{"compound": "HgVS2", "space_group": "Pmc21", "system": "antiferromagnetic order between adjacent (100) planes", "method": "HISS", "N(E) within ~0.4 eV of E_F [states/eV per atom]": 0.133, "maximum spin magnetic moment on a single atom [μB]": 1.466}
{"compound": "V5Rh6Ni", "space_group": "Immm", "system": "under uniaxial strain of -3% in the [100] direction", "method": "r2SCAN", "N(E) within ~0.4 eV of E_F [states/eV per atom]": 0.940, "strain energy [meV/atom]": 6.276, "uniaxial tensile stress (negative in compression) [GPa]": -4.765}
{"compound": "TaSn2PtSe8", "space_group": "P3m1", "method": "LDA", "N(E) within ~0.4 eV of E_F [states/eV per atom]": 0.233}
{"compound": "Zr5TaRu8Ga2", "space_group": "P2/m", "method": "PBEsol", "N(E) within ~0.4 eV of E_F [states/eV per atom]": 0.295}
{"compound": "Zr4Ir7Ge6", "space_group": "Im-3m", "system": "in the Zr4Co7Ge6 lattice", "method": "WC", "N(E) within ~0.4 eV of E_F [states/eV per atom]": 0.243}
{"compound": "Ba5SrLa2Sn8", "space_group": "I4/mmm", "method": "r2SCAN", "N(E) within ~0.4 eV of E_F [states/eV per atom]": 0.559}
{"compound": "Fe3Pd2Ni", "space_group": "Imma", "method": "r2SCAN", "N(E) within ~0.4 eV of E_F [states/eV per atom]": 0.630, "DOS spin polarization near E_F [%]": -59.24, "maximum spin magnetic moment on a single atom [μB]": 3.212}
{"compound": "Mo6Co7 μ phase", "system": "under uniaxial strain of +0.8% in the [0001] direction", "method": "PBEsol", "N(E) within ~0.4 eV of E_F [states/eV per atom]": 1.194, "DOS spin polarization near E_F [%]": -4.99, "maximum spin magnetic moment on a single atom [μB]": 0.964, "strain energy [meV/atom]": 1.064, "uniaxial tensile stress (negative in compression) [GPa]": 3.593}
{"compound": "PtRu5Al6", "space_group": "Cmmm", "method": "PBEsol", "N(E) within ~0.4 eV of E_F [states/eV per atom]": 0.580}
{"compound": "In3TiSn2O6", "space_group": "C2/m", "method": "HSE06", "N(E) within ~0.4 eV of E_F [states/eV per atom]": 0.098}
{"compound": "Mg6RhPt5", "space_group": "Cmmm", "system": "-4.5% uniaxial strain along [010], other dimensions held", "method": "r2SCAN", "N(E) within ~0.4 eV of E_F [states/eV per atom]": 0.223, "strain energy [meV/atom]": 24.12, "uniaxial tensile stress (negative in compression) [GPa]": -11.68}
{"compound": "2H-TaS2", "method": "r²SCAN+rVV10", "N(E) within ~0.4 eV of E_F [states/eV per atom]": 0.603, "total-energy difference E − E_Fmm2 [meV/atom]": -3.22}
{"compound": "VSnPtSe6", "space_group": "Cm", "system": "antiferromagnetic order between adjacent (110) planes", "method": "r²SCAN+D3(BJ)", "N(E) within ~0.4 eV of E_F [states/eV per atom]": 0.454, "maximum spin magnetic moment on a single atom [μB]": 1.624}
{"compound": "Ti3IrNi3Si5", "space_group": "R3m", "system": "+2% biaxial strain parallel to (0001)", "method": "r2SCAN", "N(E) within ~0.4 eV of E_F [states/eV per atom]": 0.426, "strain energy [meV/atom]": 9.314, "mean in-plane stress σ_∥ (positive = tensile) [GPa]": 4.904}
{"compound": "Mg2In4AlZnSn4", "space_group": "I222", "system": "-1% biaxial strain parallel to (010)", "method": "r²SCAN+D3(BJ)+SOC", "N(E) within ~0.4 eV of E_F [states/eV per atom]": 0.339}
{"compound": "Pt2Al", "space_group": "Pnma", "system": "+2.4% biaxial strain parallel to (010)", "method": "PBEsol", "N(E) within ~0.4 eV of E_F [states/eV per atom]": 0.377, "strain energy [meV/atom]": 13.01, "mean in-plane stress σ_∥ (positive = tensile) [GPa]": 5.633}
{"compound": "PuGe2", "space_group": "C2/c", "method": "r2SCAN", "N(E) within ~0.4 eV of E_F [states/eV per atom]": 1.005, "maximum spin magnetic moment on a single atom [μB]": 5.080}
{"compound": "ScHf2Fe9", "space_group": "R-3m", "method": "r2SCAN", "N(E) within ~0.4 eV of E_F [states/eV per atom]": 0.533, "DOS spin polarization near E_F [%]": -29.09, "maximum spin magnetic moment on a single atom [μB]": 2.598}
{"compound": "CoCuO4", "space_group": "I41md", "system": "at 8 GPa", "method": "r2SCAN", "N(E) within ~0.4 eV of E_F [states/eV per atom]": 0.500, "DOS spin polarization near E_F [%]": -40.87, "maximum spin magnetic moment on a single atom [μB]": 0.887}
{"compound": "Hf4NbSe5Te5", "space_group": "P3m1", "method": "rev-vdW-DF2", "N(E) within ~0.4 eV of E_F [states/eV per atom]": 0.349}
{"compound": "Sn2Si4C3Ge3", "space_group": "Pmm2", "system": "+2% biaxial strain in the (010) plane, other dimensions held", "method": "AM05", "N(E) within ~0.4 eV of E_F [states/eV per atom]": 0.041}
{"compound": "Mo2Ta2S5Te3", "space_group": "P3m1", "method": "LDA", "remark": "doubtful", "N(E) within ~0.4 eV of E_F [states/eV per atom]": 0.450}
{"compound": "AgMnSnSe4", "space_group": "Imma", "method": "WC", "N(E) within ~0.4 eV of E_F [states/eV per atom]": 0.386, "DOS spin polarization near E_F [%]": -17.71, "maximum spin magnetic moment on a single atom [μB]": 2.675}
{"compound": "TiTa2VS8", "space_group": "P2/m", "method": "HSE06+D3(BJ)", "N(E) within ~0.4 eV of E_F [states/eV per atom]": 0.192, "DOS spin polarization near E_F [%]": -0.49, "maximum spin magnetic moment on a single atom [μB]": 1.701}